DFT results

Crystal  Space group  Method  Remark  Result
ordered Al0.75In0.25S  Pm, No. 6  PBEsol  -  electron effective mass 0.46 m_e
AlSc2B3N6  P31m, No. 157  RPA@r2SCAN  doubtful: it includes the strain energy of another functional's geometry  formation energy -0.8 eV/atom
Al3PO7  R3m, No. 160  PBEsol  -  calculated widest gap near the Fermi level 5.326 eV; calculated gap between filled and empty levels 5.326 eV
Pt4Ni4Nb3Ta  Pmm2, No. 25  PBEsol  -  volume 14 Å³/atom